Calculated properties

An O_i-Mg_Si pair in 4H-SiC (4H polytype, charge -1, Cs symmetry, local vibrational mode: the 2nd highest of 2, mostly of atoms other than the defect's O) was studied in HSE06 at r²SCAN's lattice, where its harm. freq. equals 1017 cm-1.
Within r²SCAN, a H_i center in GaP (total magnetic moment 1 μB for q = 0 and 0 μB for q = -1, metastable configuration at q = -1) (remark: one charge is never the lowest (negative U); from an extrapolated curve; such barriers missed their lab check, and real ones can be far lower) is found to have a classical hole capture barrier at charge -1 from the configuration coordinate diagram of 1.61 eV.
Within HSE06-D3(BJ)//r²SCAN+rVV10, the reaction Hf(OiPr)* + F* + iPrOH(g) → Hf(OiPr)2* + HF(g) at a top Hf atom (originally bonded to 6 F) on (100) facet of HfF4 (simulation cell with a 1.52 nm² cross-section parallel to the surface) (remark: not checked against measurements; a state may be metastable) is found to have a reaction energy of the ligand's uptake of 0.10 eV.
Within GGA-PBEsol, a S_Ge-C_Ge pair in Ge (at the measured lattice, charge +1, C3v symmetry, local vibrational mode: the highest of 2, 2-fold degenerate) is found to have a harmonic mode frequency ω (64-site supercell, Brillouin zone sampled at one point) of 658 cm-1.
an As vacancy with added 2 H near the interface of Al2O3 on cation-terminated In0.5Ga0.5As(001) (2.0 Å into the In0.5Ga0.5As from interface 1, the upper cation-terminated (001) face of In0.5Ga0.5As against Al2O3) was studied in HSE06 (remark: one site in one model; includes a wider rearrangement of the stack; not checked against measurements), where its passivation reaction energy relative to H2 molecules, with the Fermi level at In0.5Ga0.5As midgap (negative if exothermic) equals 0.11 eV.
A Ge_Ga-F_N pair in GaN (q = +1, point group Cs) was studied in HSE06 at r²SCAN's lattice, where its average distance between the defect F atom and 3 neighboring Ga atoms equals 2.036 Å.
A Ti_In center in InP (total spin moment of 0 μB in the +1 charge state and 1 μB in the 0 charge state) was studied in HISS (remark: such values missed their lab check), where its vertical emission energy for radiative electron capture at charge state +1 equals 1.11 eV, its vertical electron photoionization energy of the defect in charge state 0 equals 1.61 eV, its vertical emission energy for radiative hole capture at charge state 0 equals 0.12 eV and its vertical photoionisation energy for hole release from charge state +1 equals 0.62 eV.
an originally pristine β-phase Si3N4(10-10) surface that has adsorbed 1.5 HBr per square nanometer (simulation cell with a 1.32 nm² cross-section parallel to the surface) was studied in r²SCAN+rVV10 (remark: a rebuilt layer, which a real surface needn't reach), where its mean net atomic charge (Bader) before modification, surface Si that gains 1 added Br neighbors equals 3.12 e, its avg. Bader partial charge, surface Si carrying 1 added Br, after modification equals 3.13 e, its mean Si–N back-bond length before modification, for back bonds that stay intact, surface Si bonded to 1 of the added Br equals 1.644 Å and its mean bond distance from surface Si carrying 1 added Br to its back-bonded N neighbors, intact bonds, after modification equals 1.720 Å.
Within DD-PBE0 on HSE06 geometries, an O_C-Be_C pair in diamond (C) (charge +1, spin 1/2, about Cs symmetry, nucleus: C with 3 C at 1.50 to 1.53 Å and 1 Be at 1.63 Å, 2.71 Å from the atom with the most spin, mean of 2 alike) is found to have an isotropic ¹³C hyperfine coupling constant of 14.9 MHz, a dipolar ¹³C hyperfine coupling constant T (A∥ = a_iso + 2T) of 8.26 MHz and a local spin population from Voronoi analysis of 0.061 electrons.
Within RPBE//r²SCAN+rVV10, the reaction NH3(g) + C2H5* → NH2* + C2H6(g) (exchange with a surface group; the molecule's H atom bonds to the surface group's C atom, and the rest of the molecule stays on the surface) at a surface Al atom on (11-20)-oriented AlN surface, otherwise free of adsorbates (hydrogen attached to an adjacent nitrogen atom, in-plane cell area 1.07 nm²) (remark: not checked against measurements) is found to have a reactant adsorption energy (negative if bound) of -1.15 eV and a reaction energy from separated reactants to separated products of -1.06 eV.
a near-interface Si vacancy in SiO2/Si(111) (4.7 Å into the Si from interface 2, at a site bonded to 4 Si) was studied in HISS (remark: one site in one model; the same calculation in HSE06 missed its lab check), where its (+1/0) charge transition level above the Si VBM equals 0.19 eV and its (0/-1) charge transition level above the Si VBM equals 1.02 eV.
perovskite SrZrO3 with 1 Na for Sr and 1 F for O in 8 formula units (lowest arrangement found, stress-free, space group Pm, pseudocubic axes a ≤ b ≤ c, single domain at 0 K and fixed strain) was studied in LDA (remark: the same calculation in r2SCAN+rVV10 missed its lab check; the cell is polar, so this may be a frozen ferroelectric's response), where its minimum eigenvalue of the total (electronic + ionic) dielectric tensor equals 28.3, its median eigenvalue of the static permittivity tensor ε_s equals 30.9 and its largest principal component of the total (electronic + ionic) static dielectric tensor equals 34.4.
Within RPBE//rev-vdW-DF2, the dissociation of adsorbed Si3H8 into adsorbed SiH3SiH2SiH2 and H on the Br-covered, Si-terminated NbSi2(10-12) surface (6.5 Br nm⁻²) (1.53 nm² of surface per periodic cell) (remark: the surface itself rearranges; an adsorbed state may be short-lived; the layer rearranges into a higher form than its reference, and a lower one may exist; the barrier may be far too high, as the top wasn't joined to the reactant; getting through the layer probably has a higher barrier; no saddle, as the path falls straight to the products; the reactant is unbound in this method, so this means little) is found to have an energy barrier of the proposed pathway from the adsorbed reactant of 1.05 eV.
Within r²SCAN+rVV10//rev-vdW-DF2, Rh(CH2CHCH2) adsorbed on Al/Rh-terminated RhAl(110) precovered with 11.9 Al per nm² (1.01 nm² cell) (remark: the same calculation in rev-vdW-DF2 missed its lab check on clean surfaces; it binds differently on the clean surface) is found to have a change in adsorption energy relative to the clean surface (positive = weaker binding) of -2.37 eV.
The reaction O-H* + Ti(NMe2)4 → O-Ti(NMe2)3* + HNMe2 (first ligand exchange) on GaAs(110) with OH on every surface Ga and H on every surface As, one per atom (cell cross-section 1.35 nm² parallel to the surface) was studied in transition-state theory on HSE06-D3(BJ)//r²SCAN+rVV10 (remark: r2SCAN+rVV10 missed its lab check on barriers), where its log10 of the rate constant in s⁻¹ from the adsorbed state at 100 °C equals 9.6, its log10 of the rate constant in s⁻¹ from the adsorbed state at 200 °C equals 10.1, its log10 of the rate constant in s⁻¹ from the adsorbed state at 300 °C equals 10.5 and its log10 of the rate constant in s⁻¹ from the adsorbed state at 400 °C equals 10.8.
Within ωB97M-V/SMD//B3LYP-D4 with 12 explicit outer waters, [Ge(C4H5O5)(OH)3](aq) (trigonal bipyramidal, singlet, ligand bound by 1 alcohol O and 1 carboxyl O, protonated at carboxyl O ×2; ligand, in any protonation state: L-malate) is found to have a summed IAO partial charge of the outer waters of 0.04 e.